First-principles data

| Crystal | Symmetry | measured | Method | Calculated smallest direct gap [eV] |
|---|---|---|---|---|
| Mg2GeO4 | Imma, #74 | Mg2GeO4 (spinel, Fd-3m): optical gap 5.1 eV (film, spectroscopic ellipsometry) | PBEsol | 3.170 |